Q: What does HSE06+D3(BJ) give for C4H5NO4Se (space group P-1)?
A: The formation energy per atom is -0.29 eV/atom.

Task: estimate the PBEsol result for Cs2TlRhF6 (space group Fm-3m).
Answer: formation energy per atom -2.13 eV/atom